According to r2SCAN, an O atom (bonded to 3 In and 1 Ga at 1.87 to 2.36 Å) in a-InGaZnO (In:Ga:Zn = 2:1:1) (quenched, defect-free, sample ID 7) (remark: such values missed their lab check; a learned potential made the glass) has a quadrupole coupling C_Q of ¹⁷O of 3.76 MHz and a field-gradient asymmetry η of 0.44.
According to r2SCAN, an O atom (bonded to 1 In, 1 Ga and 1 Zn; 3.92 Å from the defect) at an O vacancy holding one H (charge +1; as H on metal; the missing O was bonded to 2 Ga and 1 Zn; nearest metals Zn at 2.2 Å, Ga at 2.2 Å, Ga at 2.4 Å, Zn at 2.8 Å and Ga at 3.2 Å) in amorphous-phase InGaZnO₄ (remark: such values missed their lab check; a learned potential made the glass) has a quadrupole coupling C_Q of ¹⁷O of 3.33 MHz and a field-gradient asymmetry η of 0.52.
According to HSE06 on r2SCAN geometries, an O atom (bonded to 1 Ga and 2 Zn; 3.26 Å from the defect) at an O vacancy holding one H (charge +1; as H on metal; the missing O was bonded to 2 In and 2 Zn; nearest metals Zn at 1.7 Å, In at 2.5 Å, In at 2.7 Å, Zn at 2.8 Å and Ga at 3.1 Å) in a-InGaZnO (In:Ga:Zn = 5:1:3) (remark: such values missed their lab check; a learned potential made the glass; includes a lasting rearrangement of the glass) has a quadrupole coupling C_Q of ¹⁷O of 4.94 MHz.
At the LAK on r2SCAN geometries level, an O atom (bonded to 3 In and 1 Ga; 3.78 Å from the defect) at interstitial H (charge -1; as H on metal; nearest metals In at 1.8 Å, In at 2.1 Å, Ga at 2.9 Å, In at 3.0 Å and Ga at 3.4 Å) in a-InGaZnO (In:Ga:Zn = 2:3:1) (remark: such values missed their lab check; a learned potential made the glass; usually not the lowest form at this charge) shows a quadrupole coupling C_Q of ¹⁷O of -2.38 MHz.